formula	method	E − E(P3m1) [meV atom⁻¹]
15R-ZnS	PET-OMat-S (machine-learned potential)	1.08